First-principles data

Within r2SCAN+rVV10, Ta_4 on α-cristobalite SiO2(101) with 4.9 F/nm² (remark: this method missed its lab check; reactions weren't searched for, so a lower one may exist) is found to have a ΔE (surface-bond-breaking vs lowest-energy intact configuration) of -2.10 eV.